Calculated properties

Within r²SCAN+rVV10, a (1-10)-oriented Na<sub>2</sub>HfSi<sub>2</sub>O<sub>7</sub> surface (space group P-1, No. 2) (atoms: as cut) is found to have a semilocal ionisation potential IP = E<sub>vac</sub> − E<sub>V</sub> of 8.07 eV and an EA (semi-local DFT) of 2.63 eV. Within r²SCAN+rVV10, a (100)-oriented NaSn<sub>4</sub>Se<sub>5</sub> surface (space group I4/m, No. 87) is found to have a surface formation energy of 0.35 J/m^2.